{"compound": "tetragonal NiRuHfSi₂", "space_group": "I4̄m2", "method": "SCAN", "remark": "doubtful: it includes the strain energy of another functional's geometry", "enthalpy of formation [eV/atom]": -0.8}
{"compound": "rhombohedral NiPt₂CoSi₂", "space_group": "R3̄m", "method": "r2SCAN", "electronic density of states near the Fermi level (within about 0.2 eV) [states/eV per atom]": 0.317, "DOS spin polarization near EF [%]": -11.02, "largest atomic spin magnetic moment [μB]": 1.929}